Simulation summary

r2SCAN gives Ti substituting for Si paired with Ge substituting for Si (TiSi–GeSi) in 4H-SiC (4H, q = 0, Si site with 4 C at 1.89–1.90 Å and Si site with 4 C at 1.88–1.89 Å) (remark: such values missed their lab check) a C 1s binding energy shift relative to defect-free bulk in the initial-state approximation (single atom 1.2 Å from the defect centre) of -0.15 eV, a mean C 1s BE shift vs. defect-free bulk in the initial-state approximation (2 atoms 2.5 Å from the defect centre, lower-valued of 2 groups at this distance) of -0.35 eV, an initial-state C 1s core-level binding energy shift relative to the pristine crystal, averaged over 2 atoms at 2.5 Å from the defect center (higher value of 2 inequivalent site types at that distance) of 0.15 eV, an initial-state C 1s ΔBE referenced to the defect-free host (1 atom, distance to defect center 3.4 Å, algebraic minimum over 2 nonequivalent sites at that distance) of -0.36 eV, an initial-state C 1s core-level shift (CLS, binding-energy scale) from pristine bulk for one atom in the shell 3.4 Å from the defect center, higher in value of the shell's 2 site classes of 0.15 eV and a Si 2p binding energy shift relative to defect-free bulk in the initial-state approximation (single atom 3.5 Å from the defect centre) of -0.03 eV.